Computed values

ordered Zr0.5Ti0.5Nb [P4mm] was studied in r2SCAN (remark: metallic, and in good metals electrons carry most of the heat), where its bulk-to-shear modulus ratio equals 4.07, its longitudinal speed of sound equals 4.77 km/s, its shear wave velocity equals 2.05 km/s, its average acoustic velocity equals 2.32 km/s, its Debye temperature TD equals 258 K and its minimum lattice thermal conductivity κ_min equals 0.69 W/(m K). PbSrTe2 [P4/mmm] was studied in r2SCAN+rVV10, where its bulk-to-shear modulus ratio equals 1.78, its longitudinal speed of sound equals 3.33 km/s, its shear wave velocity equals 1.89 km/s, its average acoustic velocity equals 2.10 km/s, its Debye temperature TD equals 190 K and its minimum lattice thermal conductivity κ_min equals 0.36 W/(m K). Within r2SCAN+rVV10, C5H6AgNO3 [P21/c] is found to have a bulk-to-shear modulus ratio of 2.39, a longitudinal speed of sound of 3.27 km/s, a shear wave velocity of 1.69 km/s, an average acoustic velocity of 1.90 km/s, a Debye temperature TD of 270 K and a minimum lattice thermal conductivity κ_min of 0.85 W/(m K). Al3Au5 [P4/mmm] was studied in r2SCAN (remark: metallic, and in good metals electrons carry most of the heat), where its bulk-to-shear modulus ratio equals 5.04, its longitudinal speed of sound equals 3.65 km/s, its shear wave velocity equals 1.45 km/s, its average acoustic velocity equals 1.64 km/s, its Debye temperature TD equals 192 K and its minimum lattice thermal conductivity κ_min equals 0.56 W/(m K). Bi2CrO6Zn [P1] was studied in r2SCAN+U, where its bulk-to-shear modulus ratio equals 2.31, its longitudinal speed of sound equals 3.94 km/s, its shear wave velocity equals 2.07 km/s, its average acoustic velocity equals 2.31 km/s, its Debye temperature TD equals 295 K and its minimum lattice thermal conductivity κ_min equals 0.82 W/(m K). Within r2SCAN, CuPdPt6 [Fm-3m] (remark: metallic, and in good metals electrons carry most of the heat) is found to have a bulk-to-shear modulus ratio of 3.27, a longitudinal speed of sound of 4.33 km/s, a shear wave velocity of 2.02 km/s, an average acoustic velocity of 2.27 km/s, a Debye temperature TD of 275 K and a minimum lattice thermal conductivity κ_min of 0.77 W/(m K). Within r2SCAN, Ho3NSe3 [C2/c] is found to have a bulk-to-shear modulus ratio of 1.80, a longitudinal speed of sound of 4.03 km/s, a shear wave velocity of 2.28 km/s, an average acoustic velocity of 2.53 km/s, a Debye temperature TD of 262 K and a minimum lattice thermal conductivity κ_min of 0.58 W/(m K). Within r2SCAN, MoPt2Ti5 [I4/mmm] (remark: metallic, and in good metals electrons carry most of the heat) is found to have a bulk-to-shear modulus ratio of 2.83, a longitudinal speed of sound of 5.16 km/s, a shear wave velocity of 2.53 km/s, an average acoustic velocity of 2.84 km/s, a Debye temperature TD of 336 K and a minimum lattice thermal conductivity κ_min of 0.90 W/(m K). Ba2CuNi4Si4 [C2/m] was studied in r2SCAN (remark: metallic, and in good metals electrons carry most of the heat), where its bulk-to-shear modulus ratio equals 2.15, its longitudinal speed of sound equals 4.62 km/s, its shear wave velocity equals 2.48 km/s, its average acoustic velocity equals 2.77 km/s, its Debye temperature TD equals 312 K and its minimum lattice thermal conductivity κ_min equals 0.76 W/(m K). Within r2SCAN, MnS3Sr2 [Pnma] is found to have a bulk-to-shear modulus ratio of 1.72, a longitudinal speed of sound of 4.92 km/s, a shear wave velocity of 2.81 km/s, an average acoustic velocity of 3.13 km/s, a Debye temperature TD of 322 K and a minimum lattice thermal conductivity κ_min of 0.70 W/(m K). Ge3Ir4La2Mn [P-4m2] was studied in r2SCAN (remark: metallic, and in good metals electrons carry most of the heat), where its bulk-to-shear modulus ratio equals 3.14, its longitudinal speed of sound equals 4.32 km/s, its shear wave velocity equals 2.04 km/s, its average acoustic velocity equals 2.30 km/s, its Debye temperature TD equals 258 K and its minimum lattice thermal conductivity κ_min equals 0.66 W/(m K). As2NiSrTi [I-4m2] was studied in r2SCAN, where its bulk-to-shear modulus ratio equals 2.34, its longitudinal speed of sound equals 4.45 km/s, its shear wave velocity equals 2.32 km/s, its average acoustic velocity equals 2.60 km/s, its Debye temperature TD equals 283 K and its minimum lattice thermal conductivity κ_min equals 0.68 W/(m K). C20H22Ag2F12O4S4 [P-1] was studied in r2SCAN+rVV10, where its bulk-to-shear modulus ratio equals 2.24, its longitudinal speed of sound equals 3.13 km/s, its shear wave velocity equals 1.66 km/s, its average acoustic velocity equals 1.85 km/s, its Debye temperature TD equals 250 K and its minimum lattice thermal conductivity κ_min equals 0.74 W/(m K). Within r2SCAN, AgInSc2 [P4/mmm] (remark: metallic, and in good metals electrons carry most of the heat) is found to have a bulk-to-shear modulus ratio of 2.28, a longitudinal speed of sound of 4.57 km/s, a shear wave velocity of 2.41 km/s, an average acoustic velocity of 2.69 km/s, a Debye temperature TD of 289 K and a minimum lattice thermal conductivity κ_min of 0.68 W/(m K). Within r2SCAN, BaIn6Mg6 [Immm] (remark: metallic, and in good metals electrons carry most of the heat) is found to have a bulk-to-shear modulus ratio of 1.57, a longitudinal speed of sound of 3.93 km/s, a shear wave velocity of 2.31 km/s, an average acoustic velocity of 2.56 km/s, a Debye temperature TD of 260 K and a minimum lattice thermal conductivity κ_min of 0.55 W/(m K). C4H20Cl4CoN2O4 [P-1] was studied in r2SCAN+U+rVV10, where its bulk-to-shear modulus ratio equals 2.07, its longitudinal speed of sound equals 4.21 km/s, its shear wave velocity equals 2.28 km/s, its average acoustic velocity equals 2.54 km/s, its Debye temperature TD equals 356 K and its minimum lattice thermal conductivity κ_min equals 1.1 W/(m K).